First-principles data

PtRh2Zr5 [Fmmm]
functional: r2SCAN+SOC
density of states N(E) averaged over approximately EF ± 0.4 eV: 1.057 states/eV per atom

AlO5ScTi [Cmc21], N atom occupying an O lattice site (site 4 of 5), 1 in every 30 substituted
functional: r2SCAN+rVV10
total magnetization of the cell: 1 μ_B
largest on-site spin moment: 0.666 μ_B